Crystal	Space group	Method	Result
PaVO5	Pbcm	r²SCAN+U	magnetization M 0.0 μB/atom
Ni5SnAs2	Immm	r²SCAN+rVV10	magnetization M 0.0 μB/atom
Cu2ZnGeTeS3	Cm	strained cells' stresses (r²SCAN)	longitudinal modulus used as AMSET input 117 GPa
Ga2SiTe	I-42d	r²SCAN+rVV10	cell volume per atom 26 Å3/atom